Simulation summary

| Crystal | Space group | Functional | Result |
|---|---|---|---|
| Pd₃Si | C2/m, No. 12 | r2SCAN | interband ε2 (3 eV) 12; interband ε2 (5 eV) 6.8 |
| C₁₄H₃₈N₈NiO₁₂ | P1̄, No. 2 | r²SCAN+rVV10 | electrons per atom (filled shells, C 2p) 2.5; band centre from the valence band top (filled shells, C 2p) -6.04 eV; electrons per atom (filled shells, O 2p) 4.7; band centre from the valence band top (filled shells, O 2p) -5.10 eV |
| Cl₄CuGaP₂ | Ccce, No. 68 | r²SCAN+rVV10 | electron mass (along c) 4.7 m_e; electron mass (along b) 8.5 m_e; electron mass (along a) 19 m_e |
| Rb₂Pt₃CmS₆ | Fmmm, No. 69 | r²SCAN+rVV10 | net moment 6.02 μB per formula unit; magnetisation 0.24 T; spin polarisation at Fermi level 26 % |
| Cu₃S₂Te₂Ti | Cmm2, No. 35 | r2SCAN | electrons per atom (filled shells, Te 5p) 4.4; band centre from the Fermi level (filled shells, Te 5p) -2.56 eV; electrons per atom (filled shells, S 3p) 4.8; band centre from the Fermi level (filled shells, S 3p) -3.46 eV |
| Al₂MnTe₄ | P4̄2m, No. 111 | r²SCAN+rVV10 | bulk modulus 36 GPa |
| Li₄MnO₆Ti | C2, No. 5 | r²SCAN+U | formation energy -2.53 eV per atom |
| Al₃NbSc₆ | P2₁/m, No. 11 | r2SCAN | mean spins with what they induce (Nb) 3.27 μB |
| Bi₃Na₄Se₈V | R3̄m, No. 166 | r²SCAN+rVV10 | volume 25.1 Å³ per atom |
| ordered Mg₁.₅Zn₀.₅Ga | Cmmm, No. 65 | r2SCAN | absorption of a small sphere in water (400 to 700 nm) 8.6 μm²/μm³; absorption of a small sphere in water (700 to 1350 nm) 1.6 μm²/μm³ |
| SrAg2Sn2 | I4/mmm | r2SCAN | mean Bader basin volume (Sr) 21.2 Å³; mean Bader basin volume (Ag) 26.0 Å³; mean Bader basin volume (Sn) 27.9 Å³ |
| Sc₄C₂PH | Cmcm, No. 63 | r2SCAN | volume 13.9 Å³ per atom |
| AuLa₂Pt₃Si₄ | P4̄m2, No. 115 | r2SCAN | interband ε2 (0.5 eV) 50; interband ε2 (0.75 eV) 27; interband ε2 (1 eV) 24; interband ε2 (1.25 eV) 20; interband ε2 (1.5 eV) 15; interband ε2 (2 eV) 13 |
| Ti2AuIn | P4/mmm | r2SCAN | sizes of spin moments (with spin-orbit coupling, Ti) 0.90 μB; net spin moment (with spin-orbit coupling) 2.22 μB per formula unit |
| Ca₂Cu₂Mg | Immm, No. 71 | r2SCAN | states at the Fermi level 0.61 per eV per atom |
| Ni6RhZn2 | C2/m | r2SCAN | field gradient Vzz (Rh) -2.86 ×10²¹ V/m²; field gradient's asymmetry (Rh) 0.17; field gradient Vzz (Zn) 1.38 ×10²¹ V/m²; field gradient's asymmetry (Zn) 0.04; quadrupole coupling size (Zn) 4.08 MHz; highest NQR line (Zn) 1.22 MHz |
| CaSb₆Y₅ | C2/m, No. 12 | r²SCAN+rVV10 | electrons per atom (filled shells, Y 4d) 2.0; electrons per atom (filled shells, Sb 5s) 1.6; band centre from the Fermi level (filled shells, Sb 5s) -8.51 eV; electrons per atom (filled shells, Sb 5p) 4.0; band centre from the Fermi level (filled shells, Sb 5p) -1.62 eV |
| Cr₂Pd₈Si | Immm, No. 71 | r2SCAN | calculated band gap 0.00 eV |
| F₆PtTi | C2/m, No. 12 | r²SCAN+rVV10 | volume 13.3 Å³ per atom |
| Ag₂FeGeS₄ | I4̄2m, No. 121 | r2SCAN | volume 21.4 Å³ per atom |
| Mg15Zn | P-6m2 | r2SCAN | interband ε2 (3 eV) 2.3; interband ε2 (5 eV) 0.42 |
| Cu3O2(SO4) | P21 | r2SCAN | magnetic moment 0.00 μB per atom |
| AuMg₆Pd | I4/mmm, No. 139 | r2SCAN | width of hyperbolic range 0.00 eV; mean interband ε2 from 800 to 2500 nm 39 |
| AsCr₃Cu₂S₈ | R3̄m, No. 166 | r²SCAN + spin-orbit coupling | magnetic anisotropy constant -0.10 MJ/m³; magnetic anisotropy energy -0.053 meV per magnetic atom; spin magnetisation 0.38 T |
| Tl4Si5O12 | C2/c | r2SCAN | electron mass (along b) 0.66 m_e; electron mass (along a) 0.90 m_e; electron mass (normal to the ab plane) 9.8 m_e |
| ZrNBr (zirconium nitride bromide) | R3̄m, No. 166 | r²SCAN+rVV10 | electrons per atom (filled shells, Zr 4d) 2.1; band centre from the valence band top (filled shells, Zr 4d) -3.29 eV; electrons per atom (filled shells, N 2p) 4.1; band centre from the valence band top (filled shells, N 2p) -2.75 eV; electrons per atom (filled shells, Br 4p) 5.3; band centre from the valence band top (filled shells, Br 4p) -2.61 eV |
| MgRhSr | P4/nmm, No. 129 | r2SCAN | interband ε2 (3 eV) 9.0; interband ε2 (5 eV) 2.4 |
| Mn14FeGa | Cmmm | r2SCAN | states at the Fermi level 0.65 per eV per atom |
| RhZr₅ | P4/mmm, No. 123 | r2SCAN | states at the Fermi level per eV per atom of its element (Zr 4d) 0.94; states at the Fermi level per eV per atom of its element (Rh 4d) 0.53 |
| FrLiCdSe2 | I-4m2 | r²SCAN+rVV10 | mean Bader basin volume (Fr) 41.1 Å³; mean Bader basin volume (Li) 3.8 Å³; mean Bader basin volume (Cd) 21.4 Å³; mean Bader basin volume (Se) 38.4 Å³ |
| CuHgPaTe3 | P21/m | r²SCAN + spin-orbit coupling | valence spin splitting 0.00 meV; valence spin splitting coefficient α 0.00 eV Å; conduction spin splitting 0.00 meV; conduction spin splitting coefficient α 0.00 eV Å |
| NaO₆PuRa₂ | Fm3̄m, No. 225 | r²SCAN+U | sizes of spin moments (with spin-orbit coupling, Pu) 1.13 μB |